## KNaNdNbO5 in P4/nmm
DFT-r2SCAN results
F_vib(50 K): 57 meV/atom
F_vib(100 K): 55 meV/atom
F_vib(200 K): 43 meV/atom
F_vib(298 K): 22 meV/atom
F_vib(600 K): -78 meV/atom
F_vib(1000 K): -267 meV/atom

## Mg2Sn2AsP3 in C2
r2SCAN+rVV10 and r2SCAN results
single-crystal elastic constant C46: 1.5 GPa

## ErNiP in P63/mmc
DFT-r2SCAN results
critical temperature T_c (Coulomb pseudopotential μ* = 0.10, 4f moments excluded): 0.19 K
critical temperature T_c (Coulomb pseudopotential μ* = 0.16, 4f moments excluded): 0.00 K

## Tm2CdS4 in Fd-3m
DFT-r2SCAN results
rms vibrational amplitude of thulium along a single axis at T = 0 K: 0.036 Å
rms vibrational amplitude of cadmium along a single axis at T = 0 K: 0.043 Å
rms vibrational amplitude of sulfur along a single axis at T = 0 K: 0.051 Å

## ScAl(BO3)2 in R-3, for T = 300 K
DFT-r2SCAN results
wavenumber below which modes carry 50% of the heat in a polycrystal with 100 nm grains: 164 cm^-1
wavenumber below which modes carry 90% of the heat in a polycrystal with 100 nm grains: 350 cm^-1

## AgCuHgSiSe4 in I-4, at 300 K
DFT-r2SCAN results
κ_L: 0.63 W/(m K)
lattice thermal conductivity κ_l in the absence of isotopic disorder: 0.64 W/(m K)
κ_ph with boundary scattering for 100 nm grains: 0.51 W/(m K)
thermal diffusivity due to phonons: 0.39 mm²/s
C_V/V: 1.62 MJ/(m³ K)
heat-capacity-weighted anharmonic linewidth-to-frequency ratio in percent: 5.3

## Ta4AlC3 MAX phase
DFT-r2SCAN results
total e–ph coupling constant: 0.55
percentage of the electron-phonon coupling constant λ from the three lowest branches: 13 %
superconducting transition temperature: 2.7 K
anisotropic T_c: 3.0 K
McMillan T_c: 3.2 K
superconducting transition temperature from the Allen–Dynes formula: 3.3 K

## Ca2PtN2 in I4/mmm
DFT-r2SCAN results
closest Pt–N contact distance: 1.91 Å
closest Ca–N contact distance: 2.42 Å

## Ca2V3O8 in C2/m
r2SCAN+U results
F_vib(50 K): 70 meV/atom
F_vib(100 K): 69 meV/atom
F_vib(200 K): 61 meV/atom
F_vib(298 K): 47 meV/atom
F_vib(600 K): -32 meV/atom
F_vib(1000 K): -192 meV/atom

## ScUS3 in Cmcm, for T = 600 K
DFT-r2SCAN results
third-order force as a percentage of the second-order force for classical thermal displacements: 23
percentage contribution of four-phonon processes to the scattering of heat-carrying phonons: 15
tunnelling contribution as a percentage of thermal conductivity: 9

## scheelite-type lanthanum orthoarsenate, p-type carriers
HSE06 + spin-orbit coupling results
remark: The holes are so heavy that they may hop rather than move in bands, which the calculation assumes
thermopower at 300 K for a doping level of 1e+18 cm⁻³: 794 μV/K
thermopower at 300 K for a doping level of 1e+19 cm⁻³: 596 μV/K
thermopower at 300 K for a doping level of 1e+20 cm⁻³: 399 μV/K
thermopower at 300 K for a doping level of 1e+21 cm⁻³: 213 μV/K

## cadmium(II) sulfide in P63mc
r2SCAN+rVV10 and r2SCAN results
most intense Raman peak: 239 cm^-1
percentage of the total Raman spectral area in the strongest line: 43
Raman efficiency dS/dΩ of the most intense line: 73 ×10⁻⁹ per cm per sr
total Raman scattering efficiency: 170 ×10⁻⁹ per cm per sr
average electronic permittivity ε_el: 5.46
lab value: CdS (wurtzite, P63mc): electronic permittivity 5.32 (298 K)

## Cu2GaBSe4 in I-4, at 300 K
DFT-r2SCAN results
phononic part of the thermal conductivity for heat flow along the crystallographic a axis: 5.2 W/(m K)
lattice contribution to the b-axis thermal conductivity: 5.2 W/(m K)
lattice thermal conductivity along [001]: 5.7 W/(m K)

## Ba2InGaS5 in Cmc21, holes
r2SCAN + spin-orbit coupling results
thermopower at 900 K for a doping level of 1e+18 cm⁻³: 723 μV/K
thermopower at 900 K for a doping level of 1e+19 cm⁻³: 525 μV/K
thermopower at 900 K for a doping level of 1e+20 cm⁻³: 330 μV/K
thermopower at 900 K for a doping level of 1e+21 cm⁻³: 156 μV/K

## KSb2 in C2/m, conduction-band electrons
HSE06 + spin-orbit coupling results
thermopower at 900 K for a doping level of 1e+18 cm⁻³: -269 μV/K
thermopower at 900 K for a doping level of 1e+19 cm⁻³: -335 μV/K
thermopower at 900 K for a doping level of 1e+20 cm⁻³: -194 μV/K
thermopower at 900 K for a doping level of 1e+21 cm⁻³: -84 μV/K

## D024 TiPd3 in P63/mmc
DFT-r2SCAN results
temperature coefficient of resistivity at 300 K: 0.37 % per K
resistivity ρ at T = 77 K: 5.1 μΩ-cm
ρ_wire (8 nm, 300 K, best of three axes): 87 μΩ-cm
current-weighted MFP at 300 K: 19 nm
Drude relaxation time at 300 K: 25 fs
κ_e (Wiedemann–Franz, 300 K): 20 W/(m K)